We ran transition-state theory on rev-vdW-DF2//r2SCAN+rVV10 on the reaction C3H9OSi* + H* → C3H10OSi at a full inhibitor layer of (diethylamino)trimethylsilane (bound by SiMe3(NEt2) + H* → SiC3H9* + C4H11N; 2.8 per nm²) on a-SiO₂ slab with 4.1 surface OH per nm² (in-plane cell area 1.45 nm²) (remark: r2SCAN+rVV10 missed its lab check on layers' densities and losses; a lower path may exist; an unconfirmed saddle; one patch of a glass that a learned potential made; the loss may only thin the layer; the slab has a lower form; with estimated vibrations) and found that its log10 of the net rate per site in s⁻¹, ignoring competing reactions (150 °C) is -3.8, its log10 of the net rate per site in s⁻¹, ignoring competing reactions (250 °C) is -0.4, its log10 of the net rate per site in s⁻¹, ignoring competing reactions (350 °C) is 1.8 and its log10 of the net rate per site in s⁻¹, ignoring competing reactions (450 °C) is 3.4.
We ran transition-state theory on optB88-vdW//r2SCAN+rVV10 on H2O adsorbed on a full inhibitor layer of ethanethiol (bound by EtSH → C2H5S* + ½ H2; 6.3 per nm²) on bare Ru(0001) slab (10 Pa gas pressure, 1.57 nm² cell) (remark: r2SCAN+rVV10 missed its lab check on layers' densities and losses) and found that its log10 of the equilibrium fractional coverage by the intact molecule, ignoring reactions (250 °C) is -11.4.
We ran rev-vdW-DF2 on cleavage of hydrogen from surface-bound SiH₂CH₃, with SiHCH₃ and H both staying adsorbed, on tetragonal WSi₂(112) terminated by silicon (remark: the saddle has no imaginary mode on a rigid slab) and found that its Si-H distance in the transition state (breaking bond) is 2.00 Å, its net Bader charge on the adsorbate in the transition state is -0.39 e and its zero-point correction to the forward barrier is -0.03 eV.
We ran r2SCAN+rVV10 on O-adsorbed Cu(110) (θ = 22.3 O/nm², initially adsorbate-free surface) (0.72 nm² slab cell) (remark: a rebuilt layer, which a real surface needn't reach; r2SCAN+rVV10's magnetism here may be an artefact) and found that its mean Bader charge before the modification (surface Cu bonded to 1 O of the added atoms) is 0.01 e, its mean Bader charge after the modification (surface Cu bonded to 1 O of the added atoms) is 0.28 e, its mean length of the intact back bonds to Cu before the modification (surface Cu bonded to 1 O of the added atoms) is 2.515 Å and its mean length of the intact back bonds to Cu after the modification (surface Cu bonded to 1 O of the added atoms) is 2.576 Å.
We ran HSE06+D3(BJ)//r2SCAN+rVV10 on Pd_6 cluster on an h-BN monolayer (unreacted on the surface) (remark: the same calculation in r2SCAN+rVV10 missed its lab check; the flat form may be barely stable, or a saddle) and found that its energy of the heaped or upright form less the flat-lying form is -1.87 eV.
We ran ωB97M-V//ωB97X-D3(BJ) on dissociative ionization of gaseous TiF(OH)₂ by electron impact to give TiF(OH) + OH⁺ + 2 e⁻ (remark: not checked against measurements) and found that its thermochemical threshold energy at 0 K is 18.08 eV.
When the intermediate in the aqueous cleavage of the Si-N bond of Si(OH)3-N(SiH3)2 (a cluster model of silicon nitride) by acid hydrolysis with H3O⁺ (3 further explicit waters, etchant at 1 mol/L, associative path; at this point: adduct) is calculated with B3LYP-D4/C-PCM, the Si-N distance (bond to the leaving group) is 1.969 Å.
When wurtzite AlN with 12.5% Sr and 12.5% Zr on the cation sublattice (unstressed single-domain crystal, disorder represented by a single Al₃₆Sr₆Zr₆N₄₈ quasirandom cell) is calculated with r2SCAN meta-GGA (remark: the same calculation in r2SCAN+rVV10 missed its lab check), the piezoelectric constant d33 is 8.0 pm/V, the piezoelectric constant d31 is -3.6 pm/V, the piezoelectric constant d15 is -4.2 pm/V and the piezoelectric constant d33,f of a clamped film (along c) is 5.06 pm/V.